Simulation summary

formula; case; method; remark; result
amorphous oxide of In and Zn in the atomic ratio 2:1; O atom (bonded to 2 In and 1 Zn at 1.97 to 2.21 Å), defect-free, quenched sample 1; r²SCAN with semicore states; "such values missed their lab check; a learned potential made the glass"; oxygen-17 quadrupolar coupling C_Q -1.99 MHz
amorphous In-Ga-Zn oxide (In:Ga:Zn = 10:1:1); "O atom (bonded to 4 In; 3.11 Å from the defect) at an O vacancy holding two H (charge +2; as one H on metal and a hydroxyl; the missing O was bonded to 3 In; nearest metals In at 1.8 Å, In at 2.3 Å, In at 2.3 Å, In at 3.2 Å and In at 3.6 Å)"; DFT (r2SCAN); "such values missed their lab check; a learned potential made the glass"; "oxygen-17 quadrupolar coupling C_Q -1.19 MHz; EFG tensor asymmetry 0.83"
amorphous In-Ga-Zn oxide (In:Ga:Zn = 5:1:3); "O atom (bonded to 2 In and 1 Ga; 2.89 Å from the defect) at an O vacancy holding one H (charge +1; as H on metal; the missing O was bonded to 3 In and 1 Zn; nearest metals In at 2.0 Å, In at 2.2 Å, Zn at 2.2 Å, In at 2.7 Å and In at 3.5 Å)"; LAK on r²SCAN geometries; "such values missed their lab check; a learned potential made the glass"; oxygen-17 quadrupolar coupling C_Q 4.71 MHz
a-InGaZnO4; "O atom (bonded to 2 In and 1 Zn; 3.60 Å from the defect) at an O vacancy (charge +2; the missing O was bonded to 3 In and 1 Ga; nearest metals Ga at 2.2 Å, In at 2.2 Å, In at 2.3 Å, In at 2.6 Å and Ga at 3.4 Å)"; HSE06 on r²SCAN geometries; "such values missed their lab check; a learned potential made the glass"; oxygen-17 quadrupolar coupling C_Q 4.00 MHz